Within LDA, HgIn4S2Se [P2/m, no. 10] (remark: doubtful: it includes the strain energy of another functional's geometry) is found to have a ΔEf of -0.43 eV/atom.
Within PBEsol, B4VW [Pmma, no. 51] (SL with (m, n) = (2, 2)) is found to have a ΔEf of -0.46 eV/atom.